At the a calculation of effective masses (r2SCAN on HSE06+D3's structure, without spin-orbit coupling) level, PdGeS3 in No. 51 shows a distance from the holes' edge to the other spin's of 0.00 eV.

According to r2SCAN+rVV10, under hydrostatic pressure, Cs2TeSeS in No. 9 has a bulk modulus under hydrostatic pressure of 16 GPa.

According to derived from perturbation theory for the dielectric response (r2SCAN), barium palladium telluride (Ba2PdTe) in No. 166 has a largest principal refractive index of 2.97 and a mean Born charge of Pd of -1.75 e.

At the r²SCAN level, lanthanum rhodium aluminum silicide (LaRhAl4Si2) in No. 123 shows an energy of formation of -0.68 eV/atom.